First-principles data

* In_4 cluster adsorbed on Ir(111), unreacted adsorbed state: GGA-PBEsol (remark: the same calculation in r2SCAN+rVV10 missed its lab check; a larger cell may hold a lower, longer shape) E_upright/heaped − E_flat 1.03 eV
* Mg_4 cluster on TiN(111) with F at 100% of the next-layer N sites, unreacted adsorbed state: r2SCAN+rVV10 (remark: this method missed its lab check; an idealized termination) E_upright/heaped − E_flat -0.03 eV
* 4-atom Cu cluster on the bare IrO2(110) surface, unreacted adsorbed state: GGA-PBEsol (remark: the same calculation in r2SCAN+rVV10 missed its lab check; may include a change of the surface itself; the thin slab distorts) E_upright/heaped − E_flat 1.11 eV